DFT results

compound, space group, case, functional, remark, result
Ba2ZrSi2O8, P4bm, "+3% biaxial strain in the (001) plane, other dimensions held", PBE, -, E(ε) − E(0) 20.08 meV per atom; mean in-plane stress (negative in compression) 6.567 GPa
rutile VO2, P42/mnm, "+2.25% biaxial strain in the (110) plane, other dimensions held", PBEsol, -, density of states within about 0.2 eV of the Fermi energy 0.547 states/eV per atom; spin polarization P close to the Fermi level 95.45 %; maximum site-projected spin moment 1.072 Bohr magnetons; E(ε) − E(0) 17.96 meV per atom; mean in-plane stress (negative in compression) 13.02 GPa
TiBaTe3, P63/mmc, -, PBE, -, density of states within about 0.2 eV of the Fermi energy 0.463 states/eV per atom
MoCSi, I4mm, -, PET-OMAD-S (machine-learned potential), -, elastic stiffness coefficient c11 292.9 GPa; elastic stiffness coefficient c12 46.69 GPa; elastic stiffness coefficient c13 39.87 GPa; elastic stiffness coefficient c33 267.9 GPa; elastic stiffness coefficient c44 -16.64 GPa
SnC2Si9, P3, +1% equibiaxial strain in (0001), HSE06@PBE, -, computed band-gap energy 1.1 eV
GaPN2, P-62m, -, r²SCAN+rVV10, -, "mass density 4.542 g/cm3; average nearest-neighbor distance 1.733 Å; a 5.478 Å; length of lattice vector c 5.432 Å; ⟨d_NN⟩ (P site, 3-fold coordination) 1.611 Å"
Ni2BaAs2, C2/m, -1.2% equibiaxial strain in (001), PBEsol, -, a 11.95 Å; unit-cell parameter b 4.063 Å; length of lattice vector c 4.177 Å; mass density 7.009 g/cm3; average nearest-neighbor distance 2.525 Å; shortest center-to-vertex distance in the Ba coordination polyhedron 3.347 Å
SnPbSSe, Amm2, -0.8% [100] uniaxial strain, vdW-DF-C09, -, orientationally averaged effective hole mass (harmonic average) 0.122 m0; E(ε) − E(0) 0.277 meV per atom; uniaxial stress (tension positive) -0.426 GPa
KHgSb, P63/mmc, -, r2SCAN, -, min. optical phonon freq. at Γ (imag. as negative) 17.65 cm-1
Sn2GeC, P-4m2, -2% biaxial strain in the (001) plane, PBE, -, density of states within about 0.2 eV of the Fermi energy 0.256 states/eV per atom; mean carrier speed at the Fermi energy 3.997 10⁵ m/s; E(ε) − E(0) 7.088 meV per atom; mean in-plane stress (negative in compression) -2.250 GPa
VZnO2S, P4/mmm, -, LDA, doubtful, spin polarization P close to the Fermi level 19.77 %
Cu2InScO4, P-3m1, -, GW (G0W0@PBE), -, computed band-gap energy 1.6 eV